| crystal | system | method | remark | net Bader charge of that oxygen atom [e] |
|---|---|---|---|---|
| interstitial O in amorphous In-Ga-Zn oxide (In:Ga:Zn = 2:1:2) | charge -1, with O bonded to Zn at 1.89 Å, Zn at 1.94 Å, Zn at 2.00 Å, In at 2.46 Å | r2SCAN | a learned potential made the glass | -1.14 |